DFT results

At the B3LYP-D4/C-PCM with no outer waters level, [Sb(HO2)(OH)5]− in water (octahedral, singlet, ligand bound by 1 O, protonated at O; ligand, in any protonation state: peroxide) shows a r(Sb–O_lig) of 2.082 Å, a min. bond length (Sb-OH) of 2.005 Å and a max. antimony–hydroxide bond length r(Sb–OH) of 2.030 Å.
According to ωB97X-D3(BJ), gaseous WF4Cl2⁺ (doublet, cation of: dichlorotetrafluorotungsten) has a vibrational zero-point energy of 0.343 eV, a lowest harmonic vibrational frequency of 81 1/cm and a highest normal-mode frequency (harmonic) of 804 1/cm.